{"compound": "Cs2Au3", "space_group": "Immm", "method": "r2SCAN, from the optical spectrum", "free-carrier plasma frequency ω_p [eV]": 3.72}
{"compound": "indium aluminum bismuth antimonide (InAl2BiSb2)", "space_group": "P3m1", "method": "HSE06", "HSE06-calculated position of the strongest infrared absorption line [cm^-1]": 297, "IR intensity of the strongest mode (HSE06) [km/mol per formula unit]": 603, "total IR intensity per unit volume (HSE06) [km/mol per Å³]": 6.11, "HSE06 intensity of the strongest IR band as a share of the total IR intensity [%]": 51, "highest Γ-point phonon frequency without LO–TO splitting (HSE06) [cm^-1]": 315}
{"compound": "Sn3As4", "space_group": "P-43m", "system": "temperature: 300", "method": "r2SCAN+rVV10", "c-axis phonon thermal conductivity κ_ph at T = 300 K (Boltzmann transport equation, r²SCAN meta-GGA) [W/m·K]": 9.51}
{"compound": "AlIn3GeSiAs4", "space_group": "Pmn2_1", "method": "Kwant, on bands from HSE06 with spin-orbit coupling", "forward-bias peak tunneling current [log₁₀ of A/cm²]": 5.6, "zero-bias tunneling resistance [log₁₀ of Ω cm²]": -6.8, "tunnelling current at a reverse bias of 0.3 V [log₁₀ of A/cm²]": 6.5}
{"compound": "La2LuYTi4O10S4", "space_group": "Amm2", "method": "r2SCAN", "total (electronic + ionic) dielectric constant": 54.3}
{"compound": "Cd2MgPrCsS5", "space_group": "P3m1", "method": "HSE06", "remark": "4f levels left out", "theoretical electronic band gap [eV]": 2.99}
{"compound": "gadolinium copper oxide (GdCuO2)", "space_group": "R-3m", "method": "r2SCAN", "net magnetic moment μ [μ_B/atom]": 0.00}
{"compound": "sodium calcium gallium phosphide (NaCaGa4P4)", "space_group": "P-3m1", "method": "PBEsol", "volume [A^3/atom]": 20.6}
{"compound": "bismuth scandium selenide (BiSc3Se6)", "space_group": "C2/m", "method": "HSE06", "ΔH_f [eV per atom]": -1.53}
{"compound": "lithium ruthenium silicide (LiRu2Si)", "space_group": "Fm-3m", "system": "spin-orbit: if heavy", "method": "r2SCAN", "logarithmic average phonon frequency ω_log in r2SCAN, including any spin-orbit correction [meV]": 15.5, "clean-limit London penetration depth (r2SCAN, with any spin-orbit correction) [nm]": 30, "ξ_clean (r²SCAN, incl. spin-orbit coupling correction, if any) [nm]": 80, "spread of the SC gap Δ(k) over the FS (r2SCAN, incl. any SOC correction) [%]": 46, "electron–phonon coupling constant times mean square phonon energy (r2SCAN, including any spin–orbit correction) [meV²]": 299}
{"compound": "Pa2BeB10", "space_group": "Pbam", "method": "r2SCAN", "volume [A^3/atom]": 9.4}
{"compound": "CuLaTeSe", "space_group": "P2_1/c", "method": "r2SCAN+rVV10", "volume [A^3/atom]": 24.7}
{"compound": "Ir4Si3As", "space_group": "Cmc2_1", "system": "pair: As Si", "method": "a learned potential, in random cells that it relaxed and DFT didn't", "ordering energy from a machine-learning potential, with cells relaxed by the potential rather than by DFT [meV/atom]": 7}
{"compound": "scandium indium oxide (Sc4In2O9)", "space_group": "P-3c1", "method": "r2SCAN", "ΔH_f [eV per atom]": -3.14}
{"compound": "monoclinic cobalt metagermanate", "method": "r2SCAN+U", "phonon mean free path at 50% cumulative lattice thermal conductivity at 300 K (BTE, r2SCAN+U) [nm]": 65.6, "four-phonon contribution to the total scattering rate of heat-carrying phonons at 300 K (BTE, r2SCAN+U) [%]": 4.8}
{"compound": "ZnMgSiO4", "space_group": "R3", "method": "derived from first-order quasi-harmonic phonons in HSE06 (with r2SCAN's k-mesh correction)", "adiabatic-to-isothermal elastic relaxation strength at 300 K with the HSE06 hybrid functional [parts per thousand]": 0.28}
{"compound": "In2Al2GeTe4", "space_group": "C2", "system": "temperature: 300", "method": "Boltzmann equation in r2SCAN+rVV10", "Tr(κ_L)/3 at 300 K from DFT (r2SCAN) and the Boltzmann transport equation [W/m·K]": 4.30, "worst-direction phonon thermal conductivity k_ph at 300 K (Boltzmann transport, r2SCAN) [W/m·K]": 3.80, "max/min LTC anisotropy at 300 K (DFT-r2SCAN + BTE)": 1.29, "mean fractional phonon linewidth at T = 300 K from r²SCAN Boltzmann transport calculations [%]": 1.00, "coherence fraction κ_C/(κ_P + κ_C) at 300 K from r2SCAN BTE calculations [%]": 1.00}
{"compound": "CaMg3Ti4O12", "space_group": "R3", "system": "temperature: 300", "method": "Boltzmann equation in the hybrid HSE06", "average lattice thermal conductivity at 300 K (HSE06) [W/m·K]": 6.4, "smallest eigenvalue of κ_lat (HSE06, phonon BTE, T = 300 K) [W/m·K]": 5.85, "ratio of largest to smallest principal lattice thermal conductivity at 300 K from the phonon Boltzmann equation at the HSE06 level": 1.14, "mean relative phonon linewidth at 300 K (BTE, HSE06) [%]": 2.47, "fractional contribution of the wave-like channel to κ_ph at T = 300 K (BTE, HSE06 force constants) [%]": 13.96}
{"compound": "zincblende Ge0.5Si0.5", "method": "r2SCAN with the gap of HSE06, with independent particles", "maximum principal index of refraction at λ = 1550 nm": 3.48}
{"compound": "Ta-Ir-Al compound TaIrAl", "space_group": "Cmcm", "system": "(021) face", "method": "r2SCAN", "specific surface energy [J m-2]": 2.36}
{"compound": "CsGaTe2", "space_group": "P41212", "method": "r2SCAN+rVV10", "mass per unit volume [g/cm3]": 4.88, "energy relative to the most stable decomposition products [meV/atom]": -63, "atomisation energy per atom [eV per atom]": 3.10}
{"compound": "yttrium cobalt carbide (YCoC)", "space_group": "P4_2/mmc", "system": "temperature: 300", "method": "r2SCAN", "remark": "without scattering by electrons or spins; metallic, and in good metals electrons carry most of the heat; the lattice part leaves out scattering by electrons, so may be too high", "maximum directional lattice thermal conductivity at 300 K from the Boltzmann transport equation with r2SCAN [W/m·K]": 46.19, "Tr(κ_L)/3 of the isotopically pure material at 300 K (BTE, r2SCAN functional) [W/m·K]": 36.60, "lattice thermal conductivity along the a axis at 300 K from the Boltzmann transport equation with r2SCAN [W/m·K]": 46.19, "b-axis κ_l at T = 300 K obtained by solving the BTE with the r²SCAN functional [W/m·K]": 46.19, "c-axis phonon thermal conductivity κ_ph at T = 300 K (Boltzmann transport equation, r²SCAN meta-GGA) [W/m·K]": 16.01}
{"compound": "ordered W0.125Mo0.875O3", "space_group": "Cm", "method": "r2SCAN+U", "net magnetic moment μ [μ_B/atom]": 0.00}
{"compound": "V6SiC3", "space_group": "P2_1/m", "method": "r2SCAN, at 300 K with vibrations", "V(300 K) from r2SCAN with phonon contributions [A^3/atom]": 10.91}
{"compound": "Li2VO3", "space_group": "C2/m", "method": "r2SCAN+U", "fully quasiharmonic direction-averaged coefficient of linear thermal expansion at 300 K (r²SCAN+U) [ppm/°C]": 19.8, "absolute ratio of negative- to positive-Grüneisen mode contributions to thermal expansion at 300 K, calculated with r²SCAN+U [%]": 0.00, "mismatch between 17 × 10⁻⁶/K and the mean linear thermal expansion at 300 K by r2SCAN+U [10⁻⁶/K]": 1.0}
{"compound": "calcium copper oxide (CaCuO2)", "space_group": "Cmcm", "method": "r2SCAN+U+rVV10 with independent particles and r2SCAN+U+rVV10's gap, at long wavelengths", "Δn(ω→0) in the IPA": 0.747, "static refractive index in the independent-particle approximation": 2.31}
{"compound": "gamma-germanium monotelluride", "space_group": "Pnma", "expt.": "GeTe (R3m): optical gap = 0.8 eV (crystalline, approximate absorption edge, probably Burstein-shifted above the true gap)", "method": "r2SCAN+rVV10", "theoretical electronic band gap [eV]": 0.29}
{"compound": "zirconium tin oxide (ZrSn2O6)", "space_group": "Pmn2_1", "method": "HSE06", "theoretical electronic band gap [eV]": 3.41}
{"compound": "mercury molybdenum selenide (Hg3Mo8Se16)", "space_group": "P-3m1", "method": "r2SCAN+rVV10", "ΔH_f [eV per atom]": -0.65}
{"compound": "Ca-Mg-Cu-Zn compound Ca2Mg2Cu6Zn9", "space_group": "R-3m", "method": "r2SCAN", "volume [A^3/atom]": 15.4}
{"compound": "orthorhombic SiS2", "space_group": "Ibam", "method": "r2SCAN+rVV10", "theoretical electronic band gap [eV]": 3.09}
{"compound": "Ga2SrGe2As2", "space_group": "R-3m", "method": "r2SCAN+rVV10", "modulus of rigidity (G) [GPa]": 46, "Young's modulus E [GPa]": 112}